Calculated properties

With GGA-PBEsol, we obtain for ferroelectric lithium niobate (space group R3c) (uniaxially strained by +0.8% along [0001]) a mean transverse strain of -0.216 %. Calculations on MoFeGa (space group I4mm) (+3.6% uniaxial strain along [001]) with GGA-PBEsol (remark: doubtful) yield a mean transverse strain of -1.417 %.